| compound | system | method | remark | result |
|---|---|---|---|---|
| Σ11 (113)[1-10] symmetric tilt grain boundary in fluorite NiSi2 | 0 K tensile test along the boundary normal without Poisson contraction, 42-site bicrystal, smallest width 3.8 Å, boundary separation 12 Å, cutoff energy 450 eV, strain referenced to the pristine bicrystal length, tensile positive | GGA-PBEsol | a rearranged structure's, as it has already given way in part | normal stress (at 13.5% strain) 19.6 GPa; normal stress (at 14.25% strain) 20.2 GPa |
| interstitial N at the Σ5 (210)[001] symmetric tilt grain boundary in fcc Cu | one N atom per 0.14 nm² of boundary, pulled along its normal at 0 K with the lateral lattice held, 30-site bicrystal 3.6 Å across at its narrowest with boundaries 12 Å apart, strain counted from the clean bicrystal's length, tension positive | RPBE | a rearranged structure's, as it has already given way in part | normal stress (at 30% strain) 12.1 GPa; normal stress (at 30.75% strain) 12.3 GPa; normal stress (at 36% strain) 10.3 GPa; normal stress (at 39% strain) 11.3 GPa; normal stress (at 42% strain) 11.4 GPa |
| B at an interstitial site in the Σ3(111)[1-10] symmetric tilt grain boundary of bcc Mo | 0.17 nm² of GB area per B atom, stretched perpendicular to the GB plane at 0 K, in-plane lattice parameters fixed, bicrystal of 30 sites, 4.5 Å minimum width, GBs 14 Å apart, strain measured from the undoped bicrystal length, tension taken as positive | GGA-PBEsol | not fully relaxed | normal stress (at 24% strain) 22.4 GPa; normal stress (at 27% strain) 22.6 GPa |
| a perfect crystal of CsCl-type IrAl | pulled normal to (112) at 0 K with the lateral lattice held and no shear, in its smallest cell, which allows no slip, tension positive | GGA-PBEsol | - | normal stress (at 0% strain) 0.0 GPa; normal stress (at 3% strain) 10.6 GPa; normal stress (at 6% strain) 18.1 GPa; normal stress (at 9% strain) 23.9 GPa; normal stress (at 12% strain) 27.8 GPa; normal stress (at 15% strain) 30.4 GPa |
| (0001) twin boundary in WC-type TaN | 0 K tensile test along the boundary normal without Poisson contraction, 16-site bicrystal, smallest width 2.9 Å, boundary separation 11 Å, cutoff energy 520 eV, strain referenced to the pristine bicrystal length, tensile positive | r²SCAN | not fully relaxed | normal stress (at 21% strain) 56.9 GPa |
| Σ3 (112)[1-10] symmetric tilt GB of CsCl-prototype NiAl | 0 K tensile test along the boundary normal without Poisson contraction, 44-site bicrystal, smallest width 4.0 Å, boundary separation 13 Å, cutoff energy 450 eV, strain referenced to the pristine bicrystal length, tensile positive | RPBE | not fully relaxed | normal stress (at 16.5% strain) 12.7 GPa; normal stress (at 18% strain) 14.1 GPa |
| (11-21)[1-100] symmetric tilt grain boundary in hcp Ru | 0 K tensile test along the boundary normal without Poisson contraction, 40-site bicrystal, smallest width 4.7 Å, boundary separation 13 Å, cutoff energy 450 eV, strain referenced to the pristine bicrystal length, tensile positive | RPBE | - | normal stress (at 0% strain) -0.2 GPa; normal stress (at 3% strain) 13.0 GPa; normal stress (at 6% strain) 22.6 GPa; normal stress (at 9% strain) 28.9 GPa; normal stress (at 12% strain) 31.2 GPa; normal stress (at 12.75% strain) 30.7 GPa |
| (101)[010] symmetric tilt grain boundary in C11b MoSi2 | 0 K tensile test along the boundary normal without Poisson contraction, 30-site bicrystal, smallest width 3.2 Å, boundary separation 15 Å, cutoff energy 450 eV, strain referenced to the pristine bicrystal length, tensile positive | GGA-PBEsol | - | normal stress (at 15.75% strain) 39.0 GPa |
| a perfect crystal of fcc Ag | pulled normal to (111) at 0 K with the lateral lattice held and no shear, in its smallest cell, which allows no slip, tension positive | RPBE | - | normal stress (at 18% strain) 9.3 GPa; normal stress (at 19.5% strain) 9.3 GPa; normal stress (at 20.25% strain) 9.2 GPa; normal stress (at 21% strain) 9.2 GPa; normal stress (at 24% strain) 8.8 GPa; normal stress (at 27% strain) 8.0 GPa |
| a perfect crystal of fluorite CoSi2 | pulled normal to (111) at 0 K with the lateral lattice held and no shear, in its smallest cell, which allows no slip, tension positive | r²SCAN | - | normal stress (at 18% strain) 28.9 GPa; normal stress (at 21% strain) 32.2 GPa; normal stress (at 24% strain) 34.8 GPa; normal stress (at 27% strain) 36.8 GPa; normal stress (at 30% strain) 38.2 GPa; normal stress (at 33% strain) 39.1 GPa |
| Ni substituting for W at the Σ9 (114)[1-10] symmetric tilt grain boundary in bcc W | one Ni atom per 0.21 nm² of boundary, pulled along its normal at 0 K with the lateral lattice held, 34-site bicrystal 4.5 Å across at its narrowest with boundaries 13 Å apart, strain counted from the clean bicrystal's length, tension positive | RPBE | not fully relaxed | normal stress (at 18% strain) 14.5 GPa |